Q: What does BSE on r2SCAN give for α-KrF2?
A: The linear dichroism in F K-edge XAS is 9.91 Mb and the E_CBM − E_peak for the first F K-edge XANES peak (BSE) is 5.5 eV.